Q: What does PBE0-D3(BJ) on r2SCAN+rVV10 geometries give for the reaction Si-O + NH3 → Si-NH2 + H-O of one molecule with one Si-O bond in glassy SiO2 (site-averaged over 3 representative bonds) (remark: barely checked against measurements; a learned potential made the glass; probably about 0.2 eV too low, to judge by coupled cluster on molecules; at some sites it includes the molecule's move from another atom, where it may react more easily)?
A: The E_act with respect to the molecule's most favorable state next to the bond is 2.17 eV.